Computed values

low-density amorphous InGaZnO4 (5.24 g/cm³), O atom (bonded to 1 Ga and 2 Zn; 3.37 Å from the defect) at interstitial H (charge -1; as a hydroxyl; nearest metals Ga at 2.5 Å, Ga at 2.7 Å, In at 2.7 Å, Ga at 3.3 Å and Zn at 3.3 Å)
functional: HSE06 on r²SCAN geometries
remark: such values missed their lab check; a learned potential made the glass; metals trap two of the electrons, and in HSE06 such forms are almost never as stable as charge +1; includes a lasting rearrangement of the glass
quadrupole coupling C_Q of ¹⁷O: 5.35 MHz

Ga-Zn-O in the amorphous phase (Ga:Zn at. ratio 2:1), O atom (bonded to 3 Ga and 1 Zn at 1.85 to 2.28 Å), defect-free, quenched sample 1
functional: HSE06 on r²SCAN geometries
remark: such values missed their lab check; a learned potential made the glass
quadrupole coupling C_Q of ¹⁷O: -3.70 MHz

a-InGaZnO (In:Ga:Zn = 2:1:2), O atom (bonded to 3 In and 1 Ga; 3.16 Å from the defect) at an O vacancy holding one H (charge -1; as H on metal; the missing O was bonded to 3 In and 1 Ga; nearest metals Ga at 1.6 Å, In at 2.2 Å, In at 2.4 Å, In at 2.5 Å and Ga at 3.4 Å)
functional: HSE06 on r²SCAN geometries
remark: such values missed their lab check; a learned potential made the glass; it may ionize in a larger cell; metals trap two of the electrons, and in HSE06 such forms are almost never as stable as charge +1; includes a lasting rearrangement of the glass
quadrupole coupling C_Q of ¹⁷O: -2.58 MHz

a-InGaZnO (In:Ga:Zn = 5:1:3), O atom (bonded to 3 In and 1 Zn; 3.40 Å from the defect) at an O vacancy holding one H (charge -1; as H on metal; the missing O was bonded to 1 Ga and 2 Zn; nearest metals In at 1.6 Å, In at 1.8 Å, Zn at 1.9 Å, Zn at 3.5 Å and In at 3.6 Å)
functional: HSE06 on r²SCAN geometries
remark: such values missed their lab check; a learned potential made the glass; it may ionize in a larger cell; metals trap two of the electrons, and in HSE06 such forms are almost never as stable as charge +1
quadrupole coupling C_Q of ¹⁷O: 1.80 MHz

a-InGaZnO (In:Ga:Zn = 1:2:1), O atom (bonded to 1 In, 1 Ga and 1 Zn at 1.81 to 2.25 Å), defect-free, quenched sample 3
functional: LAK on r²SCAN geometries
remark: such values missed their lab check; a learned potential made the glass; the sign means little, as η is near 1
quadrupole coupling C_Q of ¹⁷O: -3.95 MHz

a-InGaZnO (In:Ga:Zn = 1:3:2), O atom (bonded to 1 In and 2 Ga; 3.36 Å from the defect) at an O vacancy holding one H (charge +1; as H on metal; the missing O was bonded to 2 Ga and 1 Zn; nearest metals Ga at 1.9 Å, Zn at 1.9 Å, Ga at 2.4 Å, Ga at 3.7 Å and Zn at 3.9 Å)
functional: r2SCAN meta-GGA
remark: such values missed their lab check; a learned potential made the glass
quadrupole coupling C_Q of ¹⁷O: -4.47 MHz
field-gradient asymmetry η: 0.84

In-Ga-O in the amorphous phase (In:Ga at. ratio 3:1), O atom (bonded to 2 In and 1 Ga; to 3 In and 1 Ga without the defect; 2.85 Å from the defect) at an O vacancy (charge 0; the missing O was bonded to 2 In and 1 Ga; nearest metals Ga at 1.6 Å, In at 2.0 Å, In at 2.2 Å, Ga at 3.0 Å and In at 3.5 Å)
functional: r2SCAN meta-GGA
remark: such values missed their lab check; a learned potential made the glass
quadrupole coupling C_Q of ¹⁷O: 3.42 MHz
field-gradient asymmetry η: 0.34

a-InGaZnO (In:Ga:Zn = 2:1:1), O atom (bonded to 2 In and 1 Ga at 1.82 to 2.08 Å), defect-free, quenched sample 4
functional: r²SCAN with semicore states
remark: such values missed their lab check; a learned potential made the glass
quadrupole coupling C_Q of ¹⁷O: 3.66 MHz